PBEsol run on ZrCo4Cu [F-43m], tetrahedral spin order finished: net spin moment = 0.0 Bohr magnetons per atom
rev-vdW-DF2 run on NbMoWSSe5 [Cm], +3.6% biaxial strain in the (001) plane finished: density of states N(E) averaged over approximately EF ± 0.2 eV = 0.357 states/eV per atom, energy difference ΔE with respect to the unstrained lattice = 31.23 meV per atom, average in-plane normal stress (+ tensile, − compressive) = 6.620 GPa
HSE06 run on CaPbTl2Se2Br2 [R3m] finished: calculated band gap = 1.7 eV
SevenNet-l3i5 (machine-learned potential) run on RbKSc2P2O [I4mm] finished: V/N = 23 A^3/atom
r2SCAN+D3(BJ) run on C4H16Cl4FeN2 [P21/c], pressure: 1.5 GPa finished: lowest zone-center optical phonon frequency (negative if imaginary) = 36.53 cm⁻¹
PBEsol run on H8N2ClF [F-43m], pressure: 5 GPa finished: calculated band gap = 6.2 eV
r2SCAN+rVV10 run on C2H6Cl5TaTe [Cmc21], at 3 GPa finished: hole effective mass (harmonic mean over directions) = 1.308 m_e
PBEsol run on UNi4Sn [F-43m] (remark: doubtful) finished: density of states N(E) averaged over approximately EF ± 0.2 eV = 1.594 states/eV per atom